Calculated properties

Q: What does DFT (r2SCAN) give for Cs<sub>3</sub>In<sub>8</sub>Pb (I-4m2, No. 119)?
A: The calculated E<sub>g</sub> is 0.0 eV.

Task: estimate the DFT (PBE) result for TbCuZn (Imm2, No. 44) (remark: 4f levels left out).
Answer: calculated E<sub>g</sub> 0.0 eV

Task: estimate the DFT (PBE) result for GdNiAu (Imm2, No. 44).
Answer: calculated E<sub>g</sub> 0.0 eV

Q: What does DFT (PBE) give for Cs<sub>2</sub>AgFeF<sub>6</sub> (Fm-3m, No. 225)?
A: The calculated E<sub>g</sub> is 1.0 eV.

Q: What does hybrid DFT (HSE06) give for tetragonal Cs5AuSeI2 (P4/nmm, No. 129)?
A: The calculated E<sub>g</sub> is 2.3 eV.

Q: What does hybrid DFT (HSE06) give for Cd<sub>2</sub>(CN<sub>2</sub>)F<sub>2</sub> (P2/m, No. 10)?
A: The calculated E<sub>g</sub> is 3.2 eV.

Task: estimate the HSEsol result for KLiTe (P4/nmm, No. 129).
Answer: calculated E<sub>g</sub> 3.3 eV

Q: What does DFT (r2SCAN) give for Ba4Fe3HfO12 (R3m)?
A: The calculated E<sub>g</sub> is 0.2 eV.

Task: estimate the r2SCANh result for NaLi3SiS4 (Cc).
Answer: calculated E<sub>g</sub> 4.8 eV

Task: estimate the hybrid DFT (HSE06) result for SiPN<sub>3</sub> (Cc, No. 9).
Answer: calculated E<sub>g</sub> 5.8 eV

Task: estimate the r2SCANh result for Cs<sub>2</sub>PtAu<sub>2</sub>(CN)<sub>4</sub> (C2/m, No. 12).
Answer: calculated E<sub>g</sub> 3.1 eV

Task: estimate the r2SCAN+rVV10 result for Hg2PtI6 (P-1).
Answer: calculated E<sub>g</sub> 1.1 eV